Simulation summary

We ran HSE06 on Hg at the Ge position in rutile germanium(IV) oxide (space group P4₂/mnm) (charge +1, spin 1/2, about D2h symmetry, nucleus: Ge with 6 O at 1.86 to 1.94 Å, 3.49 Å from the atom with the most spin, mean of 4 alike) and found that its ⁷³Ge quadrupolar coupling constant is 18.8 MHz, its nuclear quadrupole coupling asymmetry η is 0.74 and its integrated spin magnetization in the atom's Voronoi volume is 0.000 electrons.